Computed values

O_i point defect near the interface of a-HfO2 on a-In2O3, 5.0 Å into the amorphous In2O3 from interface 2, bonded to 2 In + 1 O at charge +2, bonded to 3 In at charge -2 / HSE (remark: one site in one model; its depth differs with its charge) / net spin moment (charge state +2) 0.00 μB / length of the O atom's shortest bond, to O (charge state +2) 1.415 Å / intrinsic atomic orbital (IAO) charge of the O atom (charge state +2) -0.41 e
InP (F-43m), ordered alloy with Si substituting for 1 of 8 P atoms, neutral In8P7Si cell of symmetry F-43m, in tension along [111], other stresses relaxed / HSE06 on r2SCAN geometries (remark: not checked against measurements; a rough estimate, from a coarse k-mesh; earlier instabilities weren't tested) / ideal tensile strength (estimated at r2SCAN's peak strain) 12.1 GPa
diamond-cubic Ge (Fd-3m), carbon–phosphorus defect pair (C_Ge–P_Ge), net spin 0 μB at charge +1 and 1 μB at charge 0 / DD-r2SCAN (remark: a lower electronic state was found; the pair isn't bound at some charges; one vibration describes it poorly; from an extrapolated curve; such barriers missed their lab check, and real ones can be far lower) / classical capture barrier from the configuration-coordinate curves (electron capture at charge +1) 0.01 eV / Marcus capture barrier (electron capture at charge +1) 0.01 eV / Marcus capture barrier (hole capture at charge 0) 0.04 eV
gaseous CoCp(CO)(thf), name: carbonyl(cyclopentadienyl)(tetrahydrofuran)cobalt / ωB97X-D3(BJ) (remark: a ground state's spin is unsure) / Hirshfeld spin population on the carbonyl ligand -0.08 / Hirshfeld spin population on the tetrahydrofuran ligand 0.05
Nb2N (P-31m), Y dissolved, rich limits set by the pure elements or spontaneous vacancies, ignoring other compounds / RPBE on r2SCAN geometries (remark: the same calculation in r2SCAN missed its lab check) / equilibrium activation energy of diffusion by Nb vacancies, from its most stable site (Nb-rich) 5.77 eV / equilibrium activation energy of diffusion by Nb vacancies, from its most stable site (N-rich) 4.55 eV
non-crystalline In–Ga–Zn oxide with [In]:[Ga]:[Zn] = 3:2:1, O atom (neighbours Ga at 1.86 Å (which has 4 O), In at 2.16 Å (5 O), In at 2.46 Å (6 O); 2.06 Å from the defect) at an O vacancy (charge +2; the missing O was bonded to 2 In and 1 Ga; nearest metals Ga at 2.1 Å, In at 2.4 Å, In at 2.4 Å, In at 3.5 Å and Ga at 3.7 Å) / HSE06 on r2SCAN geometries (remark: such values missed their lab check; a learned potential made the glass) / quadrupole coupling C_Q of ¹⁷O 5.99 MHz / field-gradient asymmetry η 0.35
P in-diffusion at the Mo/Si-terminated tetragonal MoSi2(110) surface, 1.9 P atoms/nm², from its most stable site on the surface to that 2.15 to 4.3 Å deep / r2SCAN+rVV10 + harmonic transition-state theory on rescaled rev-vdW-DF2 geometries and vibrations (remark: not checked against measurements; a lower route may have been missed; the saddle leads to a state with a displaced host atom) / log10 of the rate constant in s⁻¹ (200 °C) -68.2 / log10 of the rate constant in s⁻¹ (300 °C) -54.1 / log10 of the rate constant in s⁻¹ (400 °C) -44.3
4H-SiC (P63mc), silver interstitial, 4H polytype, charge 0, spin 1/2, about Cs symmetry, nucleus: C with 4 Si at 1.88 to 1.90 Å, 2.88 Å from the atom with the most spin, mean of 2 alike / HSE (remark: this charge is never the stable one) / isotropic ¹³C hyperfine coupling a 15.7 MHz / axial ¹³C hyperfine coupling b (A∥ = a + 2b) 3.03 MHz / net spin on the atom (in its Voronoi cell) 0.036 electrons / net s spin on the atom (in its PAW sphere) 0.003 electrons / net p spin on the atom (in its PAW sphere) 0.013 electrons
amorphous In-Ga-O with In:Ga = 1:2, O atom (bonded to 1 In and 2 Ga; 2.77 Å from the defect) at an O vacancy (charge +2; the missing O was bonded to 1 In and 3 Ga; nearest metals Ga at 1.8 Å, Ga at 2.3 Å, In at 2.8 Å, Ga at 3.2 Å and Ga at 3.5 Å) / HSE06 on r2SCAN geometries (remark: such values missed their lab check; a learned potential made the glass) / quadrupole coupling C_Q of ¹⁷O 6.12 MHz
HfZrO4 (Pc), Al on Zr's site next to La on Hf's site, polar orthorhombic phase, Hf and Zr in alternate (001) planes, charge -1, spin 1/2, about C1 symmetry, nucleus: Zr with 7 O at 2.02 to 2.36 Å, 3.66 Å from the atom with the most spin / PBEsol on HSE06 geometries (remark: this charge is never the stable one) / quadrupole coupling eQVzz/h of ⁹¹Zr -28.9 MHz / net spin on the atom (in its Voronoi cell) 0.000 electrons
AlRu (Pm-3m), interstitial O paired with F sitting off-centre in the Ru vacancy, CsCl type structure, 108-site supercell, 5.41 Å apart, sharing no host neighbours, F beside 2 Al, O beside 2 Al and 1 Ru / r²SCAN / change in the relaxation volume on pairing -0.2 Å³ / largest displacement of a host atom 0.31 Å / Bader charge of F -0.93 e / shortest F-Al distance 1.96 Å / displacement of F off the lattice site 0.94 Å / Bader charge of O -1.42 e
IrO2(101)/PbZr0.5Ti0.5O3(001)/IrO2(101) capacitor (P4mm film, O-terminated electrodes) under short-circuit conditions, 11 cation planes thick, ending in (Zr,Ti)O2, ordered alloy, rutile IrO2 strained to fit the film, abrupt single-domain model, planes counted from the interface that the polarization points away from / r2SCAN+rVV10 (remark: not checked against measurements; the electrode is strained by up to 5.9%; an electrode reconstructed) / mean cation Bader charge in cation plane 1 2.44 e / mean cation Bader charge in cation plane 2 1.40 e / mean cation Bader charge in cation plane 3 2.44 e / mean cation Bader charge in cation plane 4 1.40 e / mean cation Bader charge in cation plane 5 2.47 e / mean cation Bader charge in cation plane 6 1.41 e
wurtzite GaN (P63mc), interstitial Rh, charge +2, spin 1/2, about Cs symmetry, nucleus: Rh with 6 N at 2.15 to 2.41 Å and 6 Ga at 2.29 to 2.72 Å, part of the defect and with the most spin / HSE (remark: transition-metal guests' couplings missed their lab check; the orbital term is left out, and may be large) / isotropic ¹⁰³Rh hyperfine coupling a 38.2 MHz / axial ¹⁰³Rh hyperfine coupling b (A∥ = a + 2b) -21.5 MHz
amorphous HfO2 surface at a coverage of 6.7 OH per nm², surface O atom (bonded to Hf, and to Si of the adsorbate; accepting an H bond from O; 1.1 Å below the adsorbate-free surface's top heavy atom) beside reacted SiMeCl3 (split into CH3Cl2Si (on O) and Cl (on Hf)), coverage 0.84 per nm² / r2SCAN on r2SCAN+rVV10 geometries (remark: one small patch, and a learned potential made the glass; other products may be lower) / Bader charge of O (ground state) -1.50 e / Bader charge of O (with the core hole, counting its charge) -0.87 e
aqueous [WCl2(OH)4]²⁻, octahedral, triplet / ωB97M-V/SMD//B3LYP-D4 with no outer waters / intrinsic atomic orbital charge on W 1.56 e / mean intrinsic atomic orbital charge per Cl ligand -0.62 e / mean intrinsic atomic orbital charge per hydroxide ligand -0.58 e / intrinsic atomic orbital charge on the most positive H 0.371 e / spin population on W 1.87
Al(CH3)3* → Al(CH3)2* + CH3* step on acac-precovered Mo(110) (2.3 acac nm⁻²), 1.75 nm² cell, acac: acetylacetonate / harmonic transition-state theory on RPBE//rev-vdW-DF2 (remark: the layer has a lower arrangement that the search missed; may be too fast, as any rise to the separated fragments isn't counted; the reactant is unbound in this method, so this means little) / log10 of the forward rate constant in s⁻¹ (200 °C) 9.4 / log10 of the forward rate constant in s⁻¹ (300 °C) 10.1 / log10 of the forward rate constant in s⁻¹ (400 °C) 10.6
Mg_Al–O_N pair at the 180° (10-10) domain wall in wurtzite AlN, the zigzag inversion boundary IDB*, charge 0, defect at (0.333, 0.667, 0) and (-0.333, 0.333, 0) of the non-polar parent's cell, one defect per 185 Å² of wall / r2SCAN on r2SCAN+rVV10 geometries (remark: not checked against measurements) / binding energy to the wall (positive if they attract) 0.215 eV / size of its energy difference between the two domains 0.000 eV
aqueous-phase conversion of [WO2(C2HO4)(C2O4)(OH)]²⁻ to [WO(C2O4)3]²⁻ with uptake of one C2H2O4 and release of 2 H2O, ligand, in any protonation state: oxalate / ωB97M-V/SMD//B3LYP-D4 with 12 explicit outer waters (remark: not checked against measurements, and ωB97M-V/SMD's mean absolute error on binding constants is 2.5 log units) / log10 of the equilibrium constant at 25 °C -4.0 / standard Gibbs energy of reaction at 25 °C 23.1 kJ/mol
Si-O bond-breaking step in wet etching of borosilicate glass (cluster model Si(OH)3-OB(OH)3⁻) by aqueous H2F3⁻, 3 further explicit waters, etchant at 1 mol/L, associative path / ωB97M-V/C-PCM//B3LYP-D4 (remark: this method missed its lab check; the change with temperature is unreliable; continuum solvation is poor at so high a charge) / log10 of the Eyring rate per bond in s⁻¹ (80 °C, 1 mol/L of etchant) 4.9
the aqueous conversion of [GaI2(H2O)4]⁺ (octahedral, singlet) to [GaI2(H2O)2]⁺ (tetrahedral, singlet), balanced by liquid water / PBE0-D3(BJ)/SMD//B3LYP-D4 with no outer waters (remark: not checked against measurements) / standard Gibbs energy change at 25 °C -0.2 kJ/mol
Ru (P63/mmc), Ir dissolved / PBEsol on r2SCAN geometries (remark: the same calculation in r2SCAN missed its lab check on differences between solutes) / equilibrium activation energy of diffusion by vacancies, from its most stable site 5.57 eV
bilayer of GaSe-type Ga2SSe (Se-Ga-Ga-S from the bottom) on PtSe2 with its upper layer shifted 5/6 of the cell's long diagonal from AbC CbbC stacking, sites lettered from the bottom, anions in capitals, strained to a common lattice, AbC AccA is at 1/3 / r2SCAN+rVV10 (remark: not checked against measurements) / energy relative to AbC AccA stacking 45.14 meV per unit cell / interlayer spacing between the facing atomic planes 3.603 Å / electrostatic potential step (vacuum above minus below) -127.2 mV
amorphous In-Zn-O with In:Zn = 2:1, O atom (bonded to 2 In and 2 Zn; 3.63 Å from the defect) at interstitial H (charge -1; as a hydroxyl; nearest metals In at 2.4 Å, In at 2.5 Å, In at 2.6 Å, Zn at 2.6 Å and In at 2.9 Å) / LAK on r2SCAN geometries (remark: such values missed their lab check; a learned potential made the glass; the structure isn't a minimum in HSE06; it may ionize in a larger cell; metals trap two of the electrons, and in HSE06 such forms are almost never as stable as charge +1; includes a lasting rearrangement of the glass) / quadrupole coupling C_Q of ¹⁷O -2.05 MHz
silicon interstitial close to the SiO2/Si3N4 interface, 6.6 Å into the amorphous Si3N4 from interface 2, bonded to 4 N at charge +4, bonded to 1 H + 2 N + 1 Si at charge -2 / HSE (remark: one site in one model; includes a wider rearrangement of the stack; the defect moves or rebonds away from this site; not converged with the cell's size; its depth differs with its charge; this method missed its lab check) / transition level above valence band of amorphous Si3N4 (0/-2) 3.31 eV / transition level below conduction band of amorphous Si3N4 (0/-2) 1.14 eV / transition level above valence band of amorphous SiO2 (0/-2) 5.65 eV / transition level below conduction band of amorphous SiO2 (0/-2) 1.83 eV